{"compound": "Ta2VC3", "space_group": "P-3m1", "system": "(10-10) surface, 8.1 Å film", "method": "vdW-DF-C09", "work function [eV]": 4.03}
{"compound": "ZrSi2-type hafnium digermanide(001) surface", "system": "7.5 Å thick film", "method": "DFT (PBEsol)", "work function [eV]": 4.22}
{"compound": "orthorhombic TaTiSi4(110) surface", "space_group": "F222, no. 22", "system": "8.3 Å thick film", "method": "r2SCAN meta-GGA", "work function [eV]": 4.19}
{"compound": "WC-type niobium(III) nitride(11-20) surface", "space_group": "P-6m2, no. 187", "system": "4.4 Å thick film", "measured": "NbN (phase not stated): work function = 3.92 eV", "method": "DFT (PBE)", "work function [eV]": 3.77}